InGaO₃ II, Ga-site Co (CoGa), 1 in 8 | M11 (remark: doubtful: the run may have ended in a false, metastable or unconverged electronic or spin state) | theoretical widest gap near the Fermi level: 8.098 eV | theoretical gap between filled and empty levels: 8.098 eV | net spin moment of the cell: 2 μB | largest spin moment on one atom: 1.932 μB [measured: undoped InGaO3 (β-Ga2O3 type, C2/m): band gap = 3.3 eV (approximate)]